Calculations on the etch step (*O)Si(OH)3 + H3PO4(g) → *OH + Si(OH)3(OPO(OH)2)(g) (H3PO4 breaking the last Si-O back bond; once the site has reacted with 1 H2O) on α-quartz SiO2(0001) with a geminal silanol density of 9.7 nm⁻² (cell area 1.44 nm²) with r2SCAN+rVV10 yield a position of the slab's highest occupied electronic level after the step and loss of any gaseous product (vacuum level set to zero) of -8.13 eV, a bottom of the slab's unoccupied states relative to vacuum at the end of the step, with any evolved gas removed of -1.90 eV and a dipole moment change Δμ_z per cell (z pointing out of the surface, after minus before the step, any volatile product removed) of -0.20 e Å.